DFT results

Li6PO5I (#216), +3% biaxial (001) strain at constant perpendicular cell length / GW (G0W0@HSE06) / computed band gap 8.0 eV
AlFeSi2 (#63), uniaxial strain ∥ [001]: +4.5%, transverse dimensions constant / LDA / average DOS within approximately ±0.2 eV of the Fermi level 0.393 states/eV per atom
LaTiNO2 (I212121), +1% biaxial strain in the (001) plane / PBEsol / effective mass of electrons 0.99 m_0
BaCaPb (P4/nmm) / HSE06 / formation energy -0.7 eV atom⁻¹
CoY3Te (#11) / MACE-MPA-0 (machine-learned potential) / V/N 26 Å3/atom
In2HgO4 (#227) / LDA (VWN) / computed band gap 0.2 eV
C6H10O3 (P32) / r2SCAN+D4 / computed band gap 5.1 eV
Nb2Y5O12 (#12), ε_biax = +2% in the (001) plane / PBEsol / average DOS within approximately ±0.4 eV of the Fermi level 0.086 states/eV per atom / E(ε) − E(0) 9.006 meV per atom / mean biaxial stress (tension positive) 5.596 GPa
Sn2GeC5 (#38) / rSCAN (remark: doubtful: it includes the strain energy of another functional's geometry) / formation energy 1.1 eV atom⁻¹
Mo3C2 (#63), cell parameters taken from Fe3C2 / PBEsol / ΘD (elastic) 817.1 K
Pd5Fe3 (#123) / LDA / computed band gap 0.0 eV
Ti2HfO6 (#12) / LDA (remark: doubtful: it includes the strain energy of another functional's geometry) / formation energy -3.6 eV atom⁻¹
Al2Co5Ir (#38) / r2SCAN+rVV10 / average DOS within approximately ±0.2 eV of the Fermi level 0.882 states/eV per atom / degree of spin polarisation around EF -66.31 % / maximum local spin moment 1.813 Bohr magnetons
Ge2Bi2Te5 (#8), ε_biax = +0.8% in the (100) plane / r2SCAN / E(ε) − E(0) 0.982 meV per atom / mean biaxial stress (tension positive) 0.649 GPa
Sn2Pd7InAu2 (#8) / HSE03+SOC / computed band gap 0.0 eV
Ni4PtPd2Fe (#47) / EAM (force field) / V/N 12 Å3/atom